Calculated properties

* monoclinic hafnium(IV) oxide [P2$_1$/c, no. 14], Ca-Sn pair (CaHf–SnHf), charge -1, spin 1/2, about C1 symmetry, nucleus: O with 1 O at 2.16 Å and 3 Hf at 2.16 to 2.18 Å, 2.16 Å from the atom with the most spin: HSE (remark: this charge is never the stable one) net p spin on the atom (in its PAW sphere) 0.419 electrons
* α-aluminum(III) oxide [R$\bar{3}$c, no. 167], F-F pair (FO–FO), charge +1, spin 1/2, about C2 symmetry, nucleus: O with 4 Al at 1.80 to 1.99 Å, 1.8 Å from the atom with the most spin, mean of 2 alike, the lower in isotropic coupling's size of 2 such: HSE (remark: this charge is never the stable one) net p spin on the atom (in its PAW sphere) 0.003 electrons